Simulation summary

WC predicts that monoclinic WTiSn2Se8 (#12) has a calculated band gap of 0.00 eV. DFT-PBEsol gives tetragonal TiZnCd2 (#123) a calculated band gap of 0.00 eV. DFT (LDA) gives cubic WCo2Al (#225) (on the lattice of TaCo2Al) a calculated band gap of 0.00 eV. r2SCAN+rVV10 predicts that monoclinic dithiobiurea (#14) has a calculated band gap of 1.91 eV.